With r2SCAN+SOC, we obtain for the (110) surface plane of Y5ScAl4 intermetallic (space group P4/mmm, tetragonal) (7.5-Å-thick slab) a vacuum work function of 3.52 eV. Calculations on the I_S defect in a sheet of ZrS2 (zirconium sulfide) (1 out of 24) with vdW-DF3-opt2 (remark: doubtful) yield a vacuum work function of 5.23 eV. With HSE06 hybrid DFT, we obtain for the (110) surface plane of HfIrCoIn intermetallic (space group F-43m, cubic) (9.0-Å-thick slab) (remark: doubtful) a vacuum work function of 4.21 eV. With r2SCAN meta-GGA, we obtain for the (110) surface plane of Ba2As (barium arsenide) (space group Fm-3m, cubic) (13.6-Å-thick slab) a vacuum work function of 2.41 eV. Calculations on the (001) surface plane of Au4Al intermetallic (space group P2_13, cubic) (6.9-Å-thick slab) with N12 yield a vacuum work function of 4.56 eV. Calculations on the (100) surface of VPd (space group Pnma) (13.8 Å film) with HSE06 hybrid DFT yield a vacuum work function of 4.20 eV. With BEEF-vdW, we obtain for the (001) surface of Rh4InSe8 (space group F-43m) (15.8 Å film) a vacuum work function of 5.47 eV. Calculations on the (10-11) surface plane of MgPd6Ga8 intermetallic (space group R-3, rhombohedral) (11.8-Å-thick slab) with MS-PBEl yield a vacuum work function of 4.38 eV. With r2SCAN meta-GGA, we obtain for the (001) surface of MnNi2 (space group I41/amd) (21.5 Å film) a vacuum work function of 4.63 eV. With GGA-PBEsol, we obtain for the (100) surface of Au6Ag2In (space group C2/m) (8.7 Å film) a vacuum work function of 4.81 eV. Calculations on the (110) surface plane of Hf3Fe2Cu intermetallic (space group P4/mmm, tetragonal) (10.9-Å-thick slab) with MVS yield a vacuum work function of 4.25 eV. Calculations on the (110) surface plane of VPdAu intermetallic (space group I4mm, tetragonal) (3.9-Å-thick slab) with DFT-LDA yield a vacuum work function of 4.80 eV.